First-principles data

According to r2SCAN, VFe4Ga in Cmmm has an enthalpy of formation of -0.1 eV/atom.
According to r2SCAN+rVV10, Rb4Bi3UTe8 in R-3m has an enthalpy of formation of -0.9 eV/atom.
At the r2SCAN level, BaLaMg2Sn2 in P-3m1 shows an enthalpy of formation of -0.6 eV/atom.
At the r2SCAN+U level, LiMnF4 in I4_1md shows an enthalpy of formation of -2.9 eV/atom.